First-principles data

crystal	system	method	remark	C_Q (e²qQ/h) of ¹⁷O [MHz]	quadrupole asymmetry parameter η
low-density non-crystalline InGaZnO₄ (mass density 5.24 g/cm³)	O atom (bonded to 2 In and 1 Zn at 1.97 to 2.16 Å), pristine structure from quench run 2	r2SCAN	such values missed their lab check; a learned potential made the glass	-5.97	0.80